DFT results

Task: estimate the r2SCAN result for Pt3Ga4 [C2/m].
Answer: DOS at the Fermi level 0.35 per eV per atom

Q: What does r2SCAN give for Fr2NaMnH6 [P-3m1]?
A: The Mn–H nearest-neighbor distance is 1.68 angstrom, the Na–H nearest-neighbor distance is 2.28 angstrom and the Fr–H nearest-neighbor distance is 3.18 angstrom.

Q: What does r2SCAN give for Al2InSc5 [I4/mcm, #140]?
A: The average Bader volume per Sc atom is 14.7 Å3, the average Bader volume per In atom is 42.1 Å3 and the average Bader volume per Al atom is 32.1 Å3.

Task: estimate the r2SCAN result for CrTaP [P-62m, #189].
Answer: worst-axis ρ0λ 35.6 ×10⁻¹⁶ Ω m²